We ran WC on the (110) surface of TaW2Mo [P4mm] (9.0 Å film) and found that its work function is 4.93 eV.
When the (111) surface plane of L12 Co₃Pd (4.1 Å thick) is calculated with DFT-PBEsol, the work function is 5.10 eV.
We ran PBEsol+DMFT on a (110) film of Ir5CoAl4 (about 8 Å thick) and found that its largest lasting moment of a d shell in the paramagnet is 1.685 μB and its largest instantaneous moment of a d shell is 1.938 μB.
We ran hybrid DFT (HSE06) on a Ta_Zn center in zinc blende ZnS [F-43m, no. 216] (substitution level 1/27) (remark: doubtful: it includes the strain energy of another functional's geometry) and found that its substitution energy is 3.54 eV.
We ran DFT (r2SCAN) on the (010) surface of VS [Pnma] (9.5 Å film) and found that its mean distance to the nearest neighbour is 2.268 Å, its distance between the film's outermost nuclei is 8.464 Å and its shortest distance between two atoms is 2.190 Å.
When La3Bi2Te [Immm] is calculated with DFT-PBEsol, the volume is 34.4 Å³ per atom.
We ran DFT (r2SCAN) on a neutral Ti-on-Ir antisite in TiIrO4 [Pmn21] (48-atom cell) and found that its density of states within about 0.4 eV of the Fermi level is 0.270 states/eV per atom.
We ran MACE-MPA-0 (machine-learned potential) on the (010) surface of Ca2Ni [Pnma] (5.9 Å film) and found that its surface energy is 0.55 J/m².
When trirhenium nonachloride [R-3m, no. 166] is calculated with r2SCAN+rVV10, the lattice constant a is 10.21 Å and the lattice constant c is 20.30 Å. Measurements on it find a = 10.27, c = 20.37 Å.
We ran hybrid DFT (HSE06) on the (101) surface plane of cupric sulfate [P-42c, no. 112] (3.9 Å thick) and found that its largest spin moment on one atom is 0.734 μB.
We ran DFT (r2SCAN) on a N_O center in A-site-ordered perovskite LaCr₄Cu₃O₁₂ (substitution level 1/24) (remark: doubtful) and found that its density of states within about 0.4 eV of the Fermi level is 0.309 states/eV per atom, its spin polarisation near the Fermi level is 65.53 %, its net spin moment of the cell is 13 μB and its largest spin moment on one atom is 2.049 μB.
When a Mg_Cu center (site 1 of 2) in Cu₂ZnSnO₄ [Pmm2, no. 25] (substitution level 1/8) is calculated with r2SCAN+D3(BJ), the substitution energy is -4.28 eV.